Computed values

We ran DFT (PBE) on a sheet of CrGeTe3 and found that its net spin moment is 0.6 μ_B/atom. When AgIn2NaS4 [#12] (at 1 GPa) is calculated with PET-OMat-S (machine-learned potential), the atomic volume is 21 Å³/atom. When ordered Mg0.875Zn0.125O [#65] is calculated with DFT-LDA, the atomic volume is 9 Å³/atom. We ran PET-OMat-S (machine-learned potential) on Fe2Mn2N [#65] and found that its formation enthalpy is -0.1 eV per atom.